Computed values

[DFT-HSE06] β-silicon nitride, Re on the Si site (ReSi), charge +2, spin 1/2, about Cs symmetry, nucleus: Si with 4 N at 1.70 to 1.80 Å, 3.09 Å from the atom with the most spin, mean of 2 alike (remark: the isotropic part lacks core polarization): principal ²⁹Si hyperfine value (smallest in size) = -22.1 MHz, principal ²⁹Si hyperfine value (middle in size) = -22.3 MHz, principal ²⁹Si hyperfine value (largest in size) = -27.8 MHz
[r2SCAN + Kubo-Greenwood on PBEsol geometries] Co65Ti35 (amorphous), liquid-quenched, ferromagnetic initialisation, clamped nuclei (remark: the same calculation in PBEsol missed its lab check on glasses; some moments ended antiparallel, which may not be the lowest order; this functional tends to overestimate metals' moments; a learned potential made the glass): residual resistivity of one spin channel alone (spin parallel to the starting moments) = 330 μΩ cm, residual resistivity of one spin channel alone (spin antiparallel to the starting moments) = 350 μΩ cm
[LC-ωPBE-D3(BJ)/SMD//B3LYP-D4] the aqueous cleavage of the Hf-O bond of Hf(OH)3-OY(OH)2(H2O) (a cluster model of doped or mixed HfO2) by HF2⁻, 3 further explicit waters, etchant at 1 mol/L, a path on which the metal first binds the new group (remark: this method missed its lab check; includes the metal's uptake of water; the metal may hold too few waters; forms with a further bridge, which can be much lower, were left out): Gibbs energy of the reactant complex relative to the separated reactants (25 °C) = -109.4 kJ/mol, Gibbs energy of the second transition state relative to the separated reactants (Hf-F forms, 25 °C) = -99.8 kJ/mol, Gibbs energy of the second intermediate relative to the separated reactants (with the bond whole and a new group other than water on the metal, 25 °C) = -176.6 kJ/mol, Gibbs energy of the third transition state relative to the separated reactants (Hf-O breaks, 25 °C) = -103.4 kJ/mol
[LC-ωPBE-D3(BJ)/SMD//B3LYP-D4 with no outer waters] aqueous conversion of [Ce(C5H7O2)2(H2O)4]⁺ (square antiprismatic, doublet, ligand bound by 4 carbonyl O) to [Ce(C5H7O2)2(H2O)3]⁺ (capped octahedral, doublet, ligand bound by 4 carbonyl O), balanced by liquid water; ligand, in any protonation state: acetylacetonate (remark: not checked against measurements): standard Gibbs energy change at 25 °C = 2.1 kJ/mol
[DFT-r2SCAN] amorphous In-Zn mixed oxide with a molar In-to-Zn ratio of 5:1, O atom (neighbours In at 2.09 Å (which has 5 O), In at 2.12 Å (6 O), In at 2.20 Å (5 O), In at 2.39 Å (5 O); 2.7 Å from the defect) at interstitial H (charge -1; as H on metal; nearest metals In at 1.8 Å, In at 2.3 Å, In at 2.4 Å, In at 3.6 Å and In at 3.7 Å) (remark: not checked against measurements; a learned potential made the glass; usually not the lowest form at this charge; includes a lasting rearrangement of the glass; without the cell's charged background, about 0.2 eV higher per unit of positive charge; with the core hole its sign may differ): initial-state O 1s binding-energy shift (relative to its element's mean in the defect-free film) = 0.42 eV, initial-state O 1s binding-energy shift (relative to the same atom without the defect) = 0.65 eV
[RPBE//rev-vdW-DF2] reaction AlFI3* → AlFI2* + I* on Al-terminated D023-ZrAl3(110): activation barrier from the adsorbed reactant = 0.51 eV
[HISS] polar orthorhombic hafnium oxide (Pca21), N on the O site (NO), 4-fold Hf-coordinated O site, mean distance 2.18 Å, total magnetic moment 1 μB for q = 0 and 0 μB for q = -1, metastable configuration for q = 0 (remark: this method missed its lab check): transition level above valence band (0/-1) = 2.22 eV, transition level below conduction band (0/-1) = 4.75 eV
[DFT-HSE06] zircon-type hafnium silicate, P-N pair (PSi–NO), charge -1, spin 1/2, about C1 symmetry, nucleus: O with 1 Si at 1.61 Å and 2 Hf at 2.18 to 2.19 Å, 2.19 Å from the atom with the most spin, the higher in isotropic coupling's size of 2 such (remark: this charge is never the stable one; the sign means little, as η is near 1): quadrupole coupling eQVzz/h of ¹⁷O = -2.74 MHz, field-gradient asymmetry η = 0.98
[DFT-HSE06] cubic aluminum arsenide, Al-on-As antisite defect (AlAs), μ_tot(q = +4) = 0 μB, μ_tot(q = +3) = 1 μB (remark: one charge is never the lowest (negative U)): transition level above valence band (+4/+3) = 0.19 eV, transition level below conduction band (+4/+3) = 1.90 eV
[LAK on r2SCAN geometries] amorphous In-Ga oxide (In:Ga = 2:1), O atom (bonded to 3 In and 1 Ga; 3.51 Å from the defect) at interstitial H (charge +1; as a hydroxyl; nearest metals In at 2.5 Å, In at 2.5 Å, In at 2.6 Å, In at 2.9 Å and Ga at 3.0 Å) (remark: such values missed their lab check; a learned potential made the glass): quadrupole coupling C_Q of ¹⁷O = 3.29 MHz
[DFT-r2SCAN] AlTiN2 (I41/amd), Ga on the Al site (GaAl), ordered phase of the alloy (remark: not checked against measurements): solution energy (against bulk Ga and bulk Al) = 2.75 eV
[r2SCAN with half a core hole] amorphous Ga-Zn oxide (Ga:Zn = 1:5), O atom (neighbours Ga at 1.84 Å (which has 4 O), Zn at 1.91 Å (3 O), Zn at 1.99 Å (4 O); 3.03 Å from the defect) at an O vacancy (charge +2; the missing O was bonded to 1 Ga and 3 Zn; nearest metals Zn at 2.3 Å, Zn at 2.4 Å, Zn at 2.5 Å, Ga at 3.1 Å and Zn at 3.4 Å) (remark: such values missed their lab check; a learned potential made the glass; includes a lasting rearrangement of the glass): shift of the onset of the O K-edge absorption (relative to the same atom without the defect) = 0.01 eV, shift of the centroid of the O K-edge absorption (relative to the same atom without the defect) = -0.02 eV
[HSEsol] rhombohedral lanthanum aluminate, F-Ca pair (FO–CaLa), ground-state configuration in each charge state (remark: rough, as the host's stress is far from linear; the supercell may bias an open shell's anisotropy; depends on the cell's size; not checked against measurements): lowest principal value of the elastic dipole (positive if it expands the crystal) (charge +1, Fermi level at the valence band top) = -14.3 eV, middle principal value of the elastic dipole (positive if it expands the crystal) (charge +1, Fermi level at the valence band top) = -4.2 eV, highest principal value of the elastic dipole (positive if it expands the crystal) (charge +1, Fermi level at the valence band top) = 15.3 eV
[DFT-r2SCAN] hexagonal gallium nitride, Zn-Li pair (ZnGa–LiGa), ground-state configuration in each charge state (remark: the pair may not be bound; its two charges lie on unlike sites or axes; not checked against measurements): transition level above valence band (-1/-2) = 0.66 eV, pressure coefficient of the transition level's height above the valence band (-1/-2) = 1 meV/GPa, pressure coefficient of the transition level's depth below the conduction band (-1/-2) = 35 meV/GPa
[DFT-PBEsol] Ti adatom on Pd(100): distance to the nearest Pd atom (at the easiest hop's saddle) = 2.15 Å, height above the clean surface's outermost atom (at the easiest hop's saddle) = 1.43 Å, Bader charge (at the easiest hop's saddle) = 1.21 e, magnitude of its Hirshfeld spin moment (at the easiest hop's saddle) = 0.00 μB
[DFT-PBEsol] clean Mo(110), band of the rock of CH3 bonded to Si (mixed with the rock of CH3 bonded to Mo and Si; the higher in wavenumber of 2 such; one mode per cell) at the reacting site before the step Cl* + SiMe3* → SiMe3Cl (earlier: SiMe3Cl dissociates at its bond to Cl), supercell cross-section 1.1 nm² (remark: not checked against measurements): infrared intensity (per cell, field normal to the surface) = 0.0 km/mol
[DFT-PBEsol] rutile TiO2 codoped with 1 Gd_Ti and 1 F_O per 16 f.u., lowest-energy ordering found, stress-free Cm structure, ideal rutile setting with a ≤ b, clamped single-domain response at 0 K (remark: the same calculation in r2SCAN+rVV10 missed its lab check; the rutile cell can't hold a distortion that may lower it; the cell is polar, so this may be a frozen ferroelectric's response; undoped rutile TiO2 comes out much too soft): mean static permittivity = 181, static permittivity along a = 143, static permittivity along b = 138, static permittivity along c = 260
[DFT-r2SCAN] In-Ga-Zn oxide (amorphous, 10:1:1 metal atomic ratio), O atom (bonded to 4 In at 2.06 to 2.58 Å), no defects, quench #5 (remark: such values missed their lab check; a learned potential made the glass): quadrupole coupling C_Q of ¹⁷O = -1.32 MHz, field-gradient asymmetry η = 0.34
[HSE06-D3(BJ)//r2SCAN+rVV10] α-cristobalite SiO2(101) with a single-silanol surface concentration of 4.9 × 10¹⁴ cm⁻², reaction O-WCl5* + H2O → O-WCl4(OH)* + HCl (co-reactant's ligand exchange; following O-H* + WCl6 → O-WCl5* + HCl; the grafted W is bonded to one O of the surface), slab area 1.63 nm² per cell (remark: not checked against measurements): adsorption energy before reaction (negative if bound) = -0.77 eV, reaction energy (from the separated reactants to the separated products) = -0.11 eV, reaction energy (from the separated reactants to the separated products, at the best site found) = -0.18 eV, reaction energy (from the separated reactants to the adsorbed products, before desorption) = -0.43 eV, desorption energy of the gaseous product = 0.33 eV
[r2SCAN with HSE06 band edges] MgO (Fm-3m), C on O's site (remark: a charge may not be stable; an unsure finite-size correction; the carriers may be the host's own; the host's gap may be too narrow): transition level above valence band (+6/+4) = 0.14 eV, transition level below conduction band (+6/+4) = 6.40 eV
[optB86b-vdW on r2SCAN geometries] Al3Ru2 (I4/mmm), vacancy-mediated Ni diffusion, on the Ru sublattice, in a pair with one Ru vacancy (remark: not checked against measurements): solute-vacancy binding energy (positive if they attract) = 0.23 eV
[DFT-r2SCAN] Nb2N (diniobium nitride) (P-31m), vacancy-mediated Li diffusion, on the Nb sublattice, in a pair with one Nb vacancy: Bader charge of Li (in the lowest state) = 0.86 e, magnetic moment of Li (in the lowest state) = 0 μB, relaxation volume (in the lowest state) = -6.9 Å³, shortest Li-N distance (in the lowest state) = 2.12 Å
[rev-vdW-DF2] NbCl5* ⟶ NbCl4* + Cl* on a 7.8 nm⁻² Cl-precovered, Si-terminated NbSi2(10-12) surface, cell cross-section 1.53 nm^2 (remark: the layer has a lower arrangement that the search missed; the saddle has no imaginary mode on a rigid slab; the surface itself rearranges; the layer rearranges into a higher form than its reference, and a lower one may exist): Nb-Cl distance in the transition state (breaking bond) = 3.32 Å, net Bader charge on the adsorbate in the transition state = -1.10 e, zero-point correction to the forward barrier = 0.02 eV
[DFT-r2SCAN] indium impurity at the (11-21)[1-100] symmetric tilt boundary in hexagonal close-packed ruthenium, solute at the Ru site with the most free volume, 1 atom per 0.84 nm² (remark: this method missed its lab check): segregation energy from a substitutional site in bulk Ru (negative if bound) = -0.54 eV